First-principles data

r2SCAN+rVV10 run on 3-atom W cluster on α-cristobalite SiO2(101) at 4.9 F nm⁻², adsorbed without reacting with the surface (remark: this method missed its lab check; a much lower form may have been missed; rests on an intact structure that is metastable against reacting with the surface; the flat form isn't level) finished: energy of the heaped or upright form less the flat-lying form = 0.89 eV
r2SCAN+rVV10 run on a 2-atom Cu cluster on a free monolayer of MoS2, with one top S in 16 missing, unreacted with the surface (remark: this method missed its lab check; only one of the forms has an atom in the vacancy; a much lower form may have been missed) finished: energy of the heaped or upright form less the flat-lying form = 1.76 eV
rev-vdW-DF2 run on a 3-atom Cu cluster on Si(100)-(2×1), with one NH2 and one H on each dimer, and every NH2 on the same side of the row, unreacted with the surface (remark: the same calculation in r2SCAN+rVV10 missed its lab check; may include a change of the surface itself; an atom lies within the surface; rests on an intact structure that is metastable against reacting with the surface; the flat form may be barely stable, or a saddle) finished: energy of the heaped or upright form less the flat-lying form = 0.28 eV
r2SCAN+rVV10 run on Sb_6 on TiN(111) whose next N layer is fully replaced by NH, adsorbed without reacting with the surface (remark: this method missed its lab check; the flat form may be barely stable, or a saddle; an idealized termination; the flat form isn't level) finished: energy of the heaped or upright form less the flat-lying form = -1.56 eV
r2SCAN+rVV10 run on Mo6 cluster adsorbed on the bare theta-TaN(0001) surface with Ta termination, adsorbed without reacting with the surface (remark: this method missed its lab check; a larger cell may hold a lower, longer shape; the slab's magnetism may be an artefact) finished: energy of the heaped or upright form less the flat-lying form = 0.97 eV
rev-vdW-DF2 run on a 3-atom Pd cluster on hydroxylated α-Al2O3(0001), with 15.3 bridging OH per nm², unreacted with the surface (remark: the same calculation in r2SCAN+rVV10 missed its lab check; the flat form isn't level) finished: energy of the heaped or upright form less the flat-lying form = -0.24 eV
PBEsol run on Bi ad-cluster of 4 atoms on Ru(0001), adsorbed without reacting with the surface (remark: the same calculation in r2SCAN+rVV10 missed its lab check; a larger cell may hold a lower, longer shape) finished: energy of the heaped or upright form less the flat-lying form = 3.40 eV
PBEsol run on a 4-atom Mg cluster on monolayer WSe2, unreacted with the surface (remark: the same calculation in r2SCAN+rVV10 missed its lab check) finished: energy of the heaped or upright form less the flat-lying form = 0.03 eV
PBEsol run on a 5-atom Ti cluster on Cu(111), unreacted with the surface (remark: the same calculation in r2SCAN+rVV10 missed its lab check) finished: energy of the heaped or upright form less the flat-lying form = 0.39 eV
r2SCAN+rVV10 run on a 6-atom Rh cluster on W(110), unreacted with the surface (remark: this method missed its lab check) finished: energy of the heaped or upright form less the flat-lying form = 3.39 eV
r2SCAN+rVV10 run on a 4-atom Mn cluster on bare GaN(10-10), unreacted with the surface (remark: this method missed its lab check; a much lower form may have been missed; the flat form isn't level) finished: energy of the heaped or upright form less the flat-lying form = 1.07 eV
PBEsol run on Ti_4/1T-HfS2 (monolayer), adsorbed without reacting with the surface (remark: the same calculation in r2SCAN+rVV10 missed its lab check) finished: energy of the heaped or upright form less the flat-lying form = 0.23 eV
rev-vdW-DF2 run on 6-atom cobalt cluster supported on bare β-Si3N4(0001), adsorbed without reacting with the surface (remark: the same calculation in r2SCAN+rVV10 missed its lab check; an atom lies within the surface; the surface is metastable, as it has a lower form) finished: energy of the heaped or upright form less the flat-lying form = 0.99 eV